First-principles data

compound & space group & case & functional & ionization energy [eV] \\
\hline
Zr$_{3}$S$_{2}$Se$_{3}$Te & Cm & 2D sheet, 1 layer thick & HSE06+D3 & 5.6 \\
La$_{3}$Ti$_{2}$N$_{6}$ & - & thin film exposing the (101) face, slab thickness of about 8 Å, indexed in the ordered cell, Ti atoms nearest the surface replaced with V & PBEsol & 4.2 \\